Calculated properties

r2SCAN+rVV10 predicts that an unsupported (001) nanosheet comprising 6 cationic layers of orthorhombic Pca21-HfO2 (polar c direction, each 52 Å² 1×2 cell carrying 2 OH⁻ on its positive polar surface and as many H⁺ on its negative one, with 1 Zr in place of Hf in the outermost cation plane on the positive side) (remark: not checked against measurements; sensitive to the arrangement of H; the k-mesh can miss a band edge) has an ionization energy at the positive polar face of 6.92 eV, an ionization potential (IP) of the negative polar face of 5.82 eV, an electron affinity of the positive polar surface of 2.74 eV, a P− surface electron affinity of 1.64 eV and a computed bandgap (counting any surface states) of 4.18 eV.

one-shot HSE06 on r2SCAN+rVV10 orbitals and geometries gives a free-standing (100) film of 2 cation layers cut from polar orthorhombic (Pca21) HfO2 (polar axis c, with 2 × (O replaced by 2 F) on each face per 25 Å² cell) (remark: not checked against measurements; the k-mesh can miss a band edge) an average ionization potential of the two surfaces of 10.61 eV, an electron affinity χ (two-surface average) of 3.75 eV and a computed bandgap (counting any surface states) of 6.86 eV.

one-shot HSE06 on r2SCAN+rVV10 orbitals and geometries gives a free-standing (001) film of 6 cation layers cut from θ (C2/m) Al2O3 (indexed on a 11.8 × 2.9 × 5.6 Å cell, 2×1 cell, with 1 × (3 O replaced by 2 N) on each face per 34 Å² cell) (remark: this method missed its lab check; the k-mesh can miss a band edge) a bulk-referenced ionization potential (average of the two surfaces) of 8.63 eV.

HSE06 on r2SCAN+rVV10 geometries gives an unsupported 7-cation-layer ZrO2 (100) slab cleaved from the tetragonal P42/nmc phase (Miller indices referred to a 3.6 × 3.6 × 5.2 Å cell, clean surface) (remark: this method missed its lab check; the k-mesh can miss a band edge) a bulk-referenced ionization potential (average of the two surfaces) of 6.78 eV.

one-shot HSE06 on r2SCAN+rVV10 orbitals and geometries predicts that a free-standing α-Ga2O3(01-12) thin film (corundum, R-3c, 8 cation layers) (Miller indices referred to a 5.0 × 5.0 × 13.4 Å cell, clean surface) (remark: not checked against measurements; the k-mesh can miss a band edge) has an average ionization potential of the two surfaces of 7.79 eV, an electron affinity χ (two-surface average) of 3.74 eV and a computed bandgap (counting any surface states) of 4.06 eV.

one-shot HSE06 on r2SCAN+rVV10 orbitals and geometries predicts that a free-standing α-PbO2-type (Pbcn) TiO2(001) slab with 10 cation layers (Miller indices referred to a 4.5 × 5.5 × 4.9 Å cell, clean surface) (remark: not checked against measurements; the k-mesh can miss a band edge) has an average ionization potential of the two surfaces of 7.96 eV.

one-shot HSE06 on r2SCAN+rVV10 orbitals and geometries gives a free-standing (101) film of 5 cation layers cut from rutile (P42/mnm) GeO2 (bare) (remark: this method missed its lab check; the k-mesh can miss a band edge) a bulk-referenced ionization potential (average of the two surfaces) of 8.68 eV.

one-shot HSE06 on r2SCAN+rVV10 orbitals and geometries predicts that a free-standing (01-11) film of 6 cation layers cut from hexagonal (P-3m1) La2O3 (indices referred to a 3.9 × 3.9 × 6.1 Å cell, in-plane lattice parameters optimized, as-cut areas used, clean surfaces) (remark: this method missed its lab check; the k-mesh can miss a band edge) has a bulk-referenced ionization potential (average of the two surfaces) of 6.04 eV.